Task: estimate the PBEsol result for a substitutional vanadium impurity at the molybdenum site in a sheet of MoSe₂ (dopant: V, 14.3%).
Answer: out-of-plane distance between the outermost atoms 3.361 angstrom, avg. dopant–NN distance (6 neighbors) 2.464 angstrom and relative change in area per atom -0.167 %

Task: estimate the r²SCAN result for a neutral tantalum-site vacancy in a sheet of TaS₂ (cell size N_atoms = 36).
Answer: out-of-plane distance between the outermost atoms 3.016 angstrom, average outward breathing displacement of the defect's nearest neighbours 0.033 angstrom and maximum change in position of a host atom 0.137 angstrom

Q: What does PBE give for a neutral germanium-on-tellurium antisite defect (next to 6 Bi) in a sheet of GeBi₂Te₄ (supercell of 28 atoms at an in-plane biaxial strain of +3%)?
A: The out-of-plane distance between the outermost atoms is 10.83 angstrom, the average outward breathing displacement of the defect's nearest neighbours is -0.189 angstrom and the maximum change in position of a host atom is 0.251 angstrom.

Q: What does PBE give for a neutral bismuth-on-tin antisite defect in a sheet of SnBiSbTe₄ (cell size N_atoms = 28)?
A: The out-of-plane distance between the outermost atoms is 11.24 angstrom, the average outward breathing displacement of the defect's nearest neighbours is 0.014 angstrom and the maximum change in position of a host atom is 0.116 angstrom.

Task: estimate the PBE result for a substitutional bromine impurity at the selenium site in a sheet of VSe₂ (dopant: Br, 12.5%).
Answer: out-of-plane distance between the outermost atoms 3.332 angstrom, avg. dopant–NN distance (3 neighbors) 2.629 angstrom and relative change in area per atom 2.962 %

Task: estimate the rVV10 result for a neutral As-on-In antisite (next to 1 As and 5 Br) in a sheet of Bi2In2As3Br3 (20-atom cell).
Answer: out-of-plane distance between the outermost atoms 7.587 angstrom, average outward breathing displacement of the defect's nearest neighbours -0.031 angstrom and maximum change in position of a host atom 0.670 angstrom

Q: What does PBE give for a neutral Ga vacancy in a sheet of GaTe (36-atom cell)?
A: The out-of-plane distance between the outermost atoms is 5.242 angstrom, the average outward breathing displacement of the defect's nearest neighbours is -0.655 angstrom and the maximum change in position of a host atom is 1.678 angstrom.

Task: estimate the PBE result for a neutral Te-on-S antisite in a sheet of MoSTe (36-atom cell).
Answer: out-of-plane distance between the outermost atoms 3.831 angstrom, average outward breathing displacement of the defect's nearest neighbours 0.036 angstrom and maximum change in position of a host atom 0.141 angstrom